First-principles data

* amorphous silicon oxyfluoride (SiOF) whose F atomic fraction is 7% (represented by Si<sub>36</sub>F<sub>8</sub>O<sub>68</sub>), reaction Si-O + HF → Si-F + H-O of one molecule with one Si-O bond, at one typical 1.62 Å bond of the attacked SiO4 unit, leaving O shared by 2 Si with a bond angle of 142°, product-state values: r²SCAN+rVV10 (remark: the glass is a bond-switching model) Bader effective charge of the Si being attacked 3.28 e, leaving O Bader charge -1.47 e, q<sub>Bader</sub>(F of the molecule) -0.86 e, Bader charge q(H) of the transferred atom 0.68 e
* hydrogenated amorphous silicon nitride (a-SiN:H, 20 at.% H, Si<sub>44</sub>N<sub>62</sub>H<sub>26</sub> supercell), reaction Si-N + HBr → Si-Br + H-N of one molecule with one Si-N bond, at one 1.79 Å bond picked for a low product and as typical, with the attacked Si bonded to 1 H and 3 N, and the leaving N to 1 H and 2 Si at angles of 109° and 136° to the bond, before the molecule comes: r²SCAN+rVV10 (remark: the glass is a bond-switching model) Bader effective charge of the Si being attacked 3.00 e, leaving N Bader charge -1.95 e
* a-Si:H supercell of composition H<sub>12</sub>Si<sub>108</sub> (hydrogen atomic fraction 10%), reaction Si-H + H2O → Si-OH + H2 of one molecule with one Si-H bond, at one 1.5 Å bond picked for a low transition state, with the attacked Si bonded to H at 1.50, Si at 2.32, Si at 2.37 and Si at 2.38 Å, and the leaving H to 1 Si, in the product: r²SCAN+rVV10 (remark: a learned potential made the glass) Bader effective charge of the Si being attacked 0.81 e, q<sub>Bader</sub>(O of the molecule) -1.44 e
* amorphous silicon oxycarbide with 9% C and no H (modelled as Si42C10O64), reaction Si-O + H2O → Si-OH + H-O of one molecule with one Si-O bond, at one 1.68 Å bond picked for a low transition state and for a low product, with the attacked Si bonded to 3 O and 1 C, and the leaving O to 2 Si at an angle of 125° to the bond, at the transition state: r²SCAN+rVV10 (remark: the glass is a bond-switching model) Bader effective charge of the Si being attacked 3.11 e, leaving O Bader charge -1.55 e, q<sub>Bader</sub>(O of the molecule) -1.38 e, Bader charge q(H) of the transferred atom 0.68 e
* a-SiCN:H (39 at.% H, Si<sub>36</sub>N<sub>22</sub>C<sub>28</sub>H<sub>54</sub>), reaction Si-CH3 + CH3OH → Si-OCH3 + CH4 of one molecule with one Si-CH3 bond, unreacted molecule next to one representative bond, d(Si–C) = 1.86 Å, attacked Si bound to 3 N + 1 C, leaving C to 3 H + 1 Si, angles to the bond at C = 109°, 112°, 113°: r²SCAN+rVV10 (remark: the glass is a bond-switching model) Bader effective charge of the Si being attacked 3.03 e, leaving C Bader charge -0.72 e, q<sub>Bader</sub>(O of the molecule) -1.19 e, Bader charge q(H) of the transferred atom 0.61 e
* SiOₓ (amorphous, x = 1.75, cell formula Si<sub>40</sub>O<sub>70</sub>), reaction Si-O + NH3 → Si-NH2 + H-O of one molecule with one Si-O bond, at one 1.63 Å bond picked as typical, with the attacked Si bonded to 3 O and 1 Si, and the leaving O to 2 Si at an angle of 147° to the bond, at the transition state: r²SCAN+rVV10 (remark: the glass is a bond-switching model; the attacked bond doesn't fully break) Bader effective charge of the Si being attacked 2.44 e, leaving O Bader charge -1.50 e, q<sub>Bader</sub>(N of the molecule) -1.56 e, Bader charge q(H) of the transferred atom 0.59 e
* silicon-rich amorphous SiN:H network in which H makes up 13% of the atoms (Si<sub>52</sub>N<sub>56</sub>H<sub>16</sub> cell), reaction Si-Si + HF → Si-F + H-Si of one molecule with one Si-Si bond, at one 2.44 Å bond picked for a low product, with the attacked Si bonded to 3 N and 1 Si, and the leaving Si to 3 N and 1 Si at angles of 90°, 114° and 119° to the bond, before the molecule comes: r²SCAN+rVV10 (remark: the glass is a bond-switching model) Bader effective charge of the Si being attacked 2.32 e, leaving Si Bader charge 2.27 e
* a-SiC:H with 42 at.% H (modeled as Si<sub>40</sub>C<sub>44</sub>H<sub>60</sub>), reaction Si-H + HF → Si-F + H2 of one molecule with one Si-H bond, at one 1.51 Å bond picked as typical, with the attacked Si bonded to 1 H and 3 C, and the leaving H to 1 Si, in the product: r²SCAN+rVV10 (remark: the glass is a bond-switching model) Bader effective charge of the Si being attacked 2.90 e, q<sub>Bader</sub>(F of the molecule) -0.88 e
* low-k organosilicate glass (SiCOH) with a 2:3 CH3:Si ratio (Si<sub>27</sub>C<sub>18</sub>O<sub>45</sub>H<sub>54</sub> supercell), reaction Si-O + HF → Si-F + H-O of one molecule with one Si-O bond, at one typical 1.61 Å bond of the attacked SiO4 unit, leaving O shared by 2 Si with a bond angle of 145°, product-state values: r²SCAN+rVV10 (remark: the glass is a bond-switching model) Bader effective charge of the Si being attacked 3.27 e, leaving O Bader charge -1.46 e, q<sub>Bader</sub>(F of the molecule) -0.86 e, Bader charge q(H) of the transferred atom 0.65 e
* amorphous phase of SiO<sub>2</sub>, reaction Si-O + HCl → Si-Cl + H-O of one molecule with one Si-O bond, single representative site in the absence of the molecule, bond length 1.62 Å, bond angle 142° at O, nearest neighbors 4 O for the attacked Si and 2 Si for the leaving O: r²SCAN+rVV10 (remark: a learned potential made the glass) Bader effective charge of the Si being attacked 3.25 e, leaving O Bader charge -1.64 e
* organosilicate glass (SiCOH) with 25% of its bridges as Si-CH<sub>2</sub>-Si (Si<sub>32</sub>C<sub>16</sub>O<sub>48</sub>H<sub>32</sub> model), reaction Si-C + HCl → Si-Cl + H-C of one molecule with one Si-C bond, one representative site, still adsorbate-free, r(Si–C) = 1.85 Å, first shell of attacked Si: 2 O + 2 C, of leaving C: 2 H + 2 Si, at 110°, 110° and 111° from the C–Si bond: r²SCAN+rVV10 (remark: the glass is a bond-switching model) Bader effective charge of the Si being attacked 3.03 e, leaving C Bader charge -1.45 e
* organosilicate glass (SiCOH) with one methyl group to each Si (modelled as Si22C22O33H66), reaction Si-CH3 + NH3 → Si-NH2 + CH4 of one molecule with one Si-CH3 bond, at one 1.85 Å bond picked as typical, with the attacked Si bonded to 3 O and 1 C, and the leaving C to 3 H and 1 Si at angles of 110°, 111° and 112° to the bond, with the molecule beside it, before it reacts: r²SCAN+rVV10 (remark: the glass is a bond-switching model) Bader effective charge of the Si being attacked 3.14 e, leaving C Bader charge -0.68 e, q<sub>Bader</sub>(N of the molecule) -1.27 e, Bader charge q(H) of the transferred atom 0.41 e
* B- and P-doped silica glass with B:P:Si = 3:2:14 (simulated as Si<sub>28</sub>B<sub>6</sub>P<sub>4</sub>O<sub>75</sub>), reaction Si-O + H2O → Si-OH + H-O of one molecule with one Si-O bond, one 1.62 Å bond taken as typical, in a 143° Si–O–Si linkage with 4 O on the attacked Si and 2 Si on the leaving-group O, on reaching the transition state: r²SCAN+rVV10 (remark: the glass is a bond-switching model) Bader effective charge of the Si being attacked 3.26 e, leaving O Bader charge -1.53 e, q<sub>Bader</sub>(O of the molecule) -1.42 e, Bader charge q(H) of the transferred atom 0.69 e
* amorphous phase of MgSiO<sub>3</sub>, reaction Si-O + H2O → Si-OH + H-O of one molecule with one Si-O bond, at one 1.55 Å bond picked for a low transition state, with the attacked Si bonded to 4 O, and the leaving O to 1 Si and 1 Mg at an angle of 151° to the bond, at the transition state: r²SCAN+rVV10 (remark: a learned potential made the glass; other bonds change too; the attacked bond doesn't fully break) Bader effective charge of the Si being attacked 3.23 e, leaving O Bader charge -1.54 e, q<sub>Bader</sub>(O of the molecule) -1.37 e, Bader charge q(H) of the transferred atom 0.66 e
* amorphous SiO<sub>2</sub> network averaging 1/6 OH group per Si atom (model stoichiometry Si<sub>36</sub>O<sub>75</sub>H<sub>6</sub>), reaction Si-OH + HF → Si-F + H2O of one molecule with one Si-OH bond, at one 1.61 Å bond picked as typical, with the attacked Si bonded to 4 O, and the leaving O to 1 H and 1 Si at an angle of 119° to the bond, before the molecule comes: r²SCAN+rVV10 (remark: the glass is a bond-switching model) Bader effective charge of the Si being attacked 3.26 e, leaving O Bader charge -1.46 e
* OSG network (SiCOH) of composition Si<sub>30</sub>C<sub>10</sub>O<sub>55</sub>H<sub>30</sub> with a third as many CH3 groups as silicon atoms, reaction Si-CH3 + H2O → Si-OH + CH4 of one molecule with one Si-CH3 bond, at one 1.83 Å bond picked as typical, with the attacked Si bonded to O at 1.61, O at 1.62, O at 1.64 and C at 1.83 Å, and the leaving C to 3 H and 1 Si at angles of 110°, 111° and 112° to the bond, in the product: r²SCAN+rVV10 (remark: the glass is a bond-switching model) Bader effective charge of the Si being attacked 3.26 e, q<sub>Bader</sub>(O of the molecule) -1.45 e
* amorphous SiOCN with 11 at.% H (Si<sub>40</sub>O<sub>40</sub>N<sub>18</sub>C<sub>10</sub>H<sub>14</sub> model), reaction Si-O + NH3 → Si-NH2 + H-O of one molecule with one Si-O bond, at one 1.63 Å bond picked as typical, with the attacked Si bonded to 1 O, 2 N and 1 C, and the leaving O to 2 Si at an angle of 114° to the bond, in the product: r²SCAN+rVV10 (remark: the glass is a bond-switching model) Bader effective charge of the Si being attacked 3.03 e, leaving O Bader charge -1.48 e, q<sub>Bader</sub>(N of the molecule) -1.69 e, Bader charge q(H) of the transferred atom 0.65 e
* amorphous phase of Na<sub>2</sub>Si<sub>2</sub>O<sub>5</sub>, reaction Si-O + H2O → Si-OH + H-O of one molecule with one Si-O bond, at one 1.57 Å bond picked for a low transition state, with the attacked Si bonded to 4 O, and the leaving O to 1 Si and 3 Na at angles of 119°, 119° and 120° to the bond, in the product: r²SCAN+rVV10 (remark: a learned potential made the glass; other bonds change too; the attacked bond doesn't fully break) Bader effective charge of the Si being attacked 3.27 e, leaving O Bader charge -1.49 e, q<sub>Bader</sub>(O of the molecule) -1.47 e, Bader charge q(H) of the transferred atom 0.63 e
* amorphous phase of CaMgSi<sub>2</sub>O<sub>6</sub>, reaction Si-O + H2O → Si-OH + H-O of one molecule with one Si-O bond, at one 1.91 Å bond picked for a low product, with the attacked Si bonded to 5 O, and the leaving O to 2 Si and 1 Mg at angles of 93° and 138° to the bond, in the product: r²SCAN+rVV10 (remark: a learned potential made the glass; other bonds change too) Bader effective charge of the Si being attacked 3.25 e, leaving O Bader charge -1.55 e, q<sub>Bader</sub>(O of the molecule) -1.46 e, Bader charge q(H) of the transferred atom 0.66 e
* amorphous Si2N2O, reaction Si-O + NH3 → Si-NH2 + H-O of one molecule with one Si-O bond, at one 1.61 Å bond picked as typical, with the attacked Si bonded to 1 O and 3 N, and the leaving O to 2 Si at an angle of 163° to the bond, at the transition state: r²SCAN+rVV10 (remark: a learned potential made the glass; the highest of 2 saddles; a higher saddle may lie on the way) Bader effective charge of the Si being attacked 3.07 e, leaving O Bader charge -1.52 e, q<sub>Bader</sub>(N of the molecule) -1.52 e, Bader charge q(H) of the transferred atom 0.62 e
* hydrogenated amorphous silicon carbonitride (SiCN:H) with 21% H (modelled as Si46N32C26H28), reaction Si-H + NH3 → Si-NH2 + H2 of one molecule with one Si-H bond, at one 1.48 Å bond picked as typical, with the attacked Si bonded to 1 H, 1 N and 2 C, and the leaving H to 1 Si, with the molecule beside it, before it reacts: r²SCAN+rVV10 (remark: the glass is a bond-switching model) Bader effective charge of the Si being attacked 2.78 e, leaving H Bader charge -0.67 e, q<sub>Bader</sub>(N of the molecule) -1.21 e, Bader charge q(H) of the transferred atom 0.40 e
* amorphous SiBCN with 8 at.% H (Si<sub>28</sub>B<sub>24</sub>N<sub>54</sub>C<sub>8</sub>H<sub>10</sub> model), reaction Si-N + NH3 → Si-NH2 + H-N of one molecule with one Si-N bond, TS for attack on Si at one typical site: 1.75 Å bond, Si with 4 N neighbors, leaving N with 3 Si neighbors, angles to the bond 99° and 125°: r²SCAN+rVV10 (remark: the glass is a bond-switching model; the attacked bond doesn't fully break) Bader effective charge of the Si being attacked 3.11 e, leaving N Bader charge -2.09 e, q<sub>Bader</sub>(N of the molecule) -1.49 e, Bader charge q(H) of the transferred atom 0.40 e